DFT results

crystal, space group, case, theory, volume [Å³ per atom]
WHf₄Si₅, "R-3m, No. 166", -, DFT-PBE, 18.5
TiZr₂HfO₈, "I-4, No. 82", +2% uniaxial deformation along [110], DFT-PBEsol, 10.9
In2FeAlO6, C2/m, -, SevenNet-0 (machine-learned potential), 11.5
W₃V, "Cmmm, No. 65", +1.6% isotropic strain within the (010) plane, DFT-r2SCAN, 15.5